Calculations on Ba on Hf's site next to interstitial F in monoclinic HfO2 (space group P21/c) (charge 0, spin 1/2, about C1 symmetry, nucleus: O with 2 Hf at 2.08 to 2.23 Å, 1 O at 2.33 Å and 1 Ba at 2.43 Å, with the most spin) with HSE06 (remark: a lower, rearranged state exists) yield a spin-up minus spin-down p occupation in the atom's PAW sphere of 0.606 electrons.
With HSE06, we obtain for a nearest-neighbor N_O–Ta_Hf pair in HfZrO4 (space group Pc) (polar orthorhombic phase, Hf and Zr in alternate (001) planes, charge +1, spin 1/2, on the O site with 2 Hf and 1 Zr at a mean 2.11 Å, about C1 symmetry, nucleus: O with 2 Zr at 2.03 to 2.15 Å and 1 Hf at 2.14 Å, 2.86 Å from the atom with the most spin) (remark: this charge is never the stable one) a spin-up minus spin-down p occupation in the atom's PAW sphere of 0.015 electrons.